DFT (PBE) gives a neutral In vacancy (8-fold site) in Ni₃In₂S₂ [#166] (28-atom simulation cell, with respect to the elemental phases) a formation energy E_f of 1.23 eV. LDA (VWN) predicts that Nb incorporated on the Mo sublattice in WMo₂C₃ [#187] (25% Nb-doped) has a DOS within ~0.4 eV of EF of 0.304 states/eV per atom. DFT-LDA gives a 2D sheet of In₃TeSeS [#8] (2 layers thick) an E_vac − E_CBM of 4.77 eV. DFT (PBEsol) gives the (11-20) surface of InAlAsP [P3m1] (8.2 Å film) (remark: doubtful: it includes the strain energy of another functional's geometry) a surface energy σ of 0.69 J/m². DFT (PBEsol) predicts that Si₂CGe(112̄0) [#160] (8.4 Å thick layer) (remark: doubtful: the cells may differ in a second way, such as a distortion that only some of them made, so their differences needn't come from the stated change) has a ⟨dNN⟩ of 2.009 Å. r2SCAN+D3(BJ) predicts that NbWSe₄ [#187] has a cell length a of 3.376 Å and a c lattice constant of 12.92 Å. PET-OMat-S (machine-learned potential) gives a neutral S vacancy (next to 3 In and 1 Zn) in rhombohedral ZnIn2S4 [R3m] (28-atom cell, from the pure elements) (remark: doubtful: it includes the strain energy of another functional's geometry) a formation energy E_f of 1.48 eV. DFT-LDA gives Ge3Si7 [Cm] a cell length a of 6.685 Å, a cell length b of 3.860 Å and a c lattice constant of 15.90 Å. DFT (PBEsol) predicts that Zn₉Te₈Cl [#8] (dopants close together) has a minimum Cl–Cl separation of 5.763 Å. hybrid DFT (HSE06) predicts that delafossite AgRhO₂(112̄0) [#166] (9.3 Å thick layer) has an E_vac − E_CBM of 4.09 eV. DFT (PBEsol) gives a (100) slab of VO₂ (≈11-Å-thick layer) a DOS within ~0.2 eV of EF of 0.472 states/eV per atom, a near-EF spin polarization of 79.54 % and a highest spin magnetic moment among all atomic sites of 0.975 μ_B. DFT (PBEsol) predicts that Pt₆SiGe₂ [#174] has a volume per atom of 15.0 Å³/atom.